With r2SCAN+rVV10, we obtain for SiN0.852 glass (mass density 2.952 g cm⁻³) (remark: a learned potential made the glass) a vibrational specific heat (harmonic, T = 500 K) of 0.926 kJ/(kg K) and a vibrational specific heat (harmonic, T = 600 K) of 0.985 kJ/(kg K).